According to DFT-r2SCAN, a (10$\bar{1}$0)-oriented surface of aluminum gallium nitride AlGa$_{2}$N$_{3}$ in P$\bar{3}$m1 (film thickness 10.3 Å) (remark: doubtful: it includes the strain energy of another functional's geometry) has a surface energy γ of 3.35 J m-2.